With PBEsol, we obtain for monoclinic As₃Sb [Pm] (uniaxially strained by -1.6% along [001]) a lattice constant a of 4.152 Å, a unit cell dimension b of 3.929 Å, a cell parameter along the c axis of 5.646 Å, a crystal density of 6.263 g/cc, a mean NN distance of 2.584 Å and a smallest first-neighbour distance of antimony of 2.709 Å.

With PBEsol, we obtain for hexagonal Be [P6₃/mmc] (+1.6% isotropic strain within the (0001) plane) a lattice constant a of 2.295 Å, a cell parameter along the c axis of 3.544 Å, a crystal density of 1.852 g/cc, a mean NN distance of 2.212 Å, a smallest first-neighbour distance of beryllium of 2.212 Å and a longest Be–neighbour distance in the first coordination sphere of 2.295 Å. When unstrained Be (A3 (hexagonal close-packed), P63/mmc) is measured, a = 2.286, c = 3.585 Å (298 K). When unstrained Be (P63/mmc) is measured, the density is 1850 kg/m³ (at STP).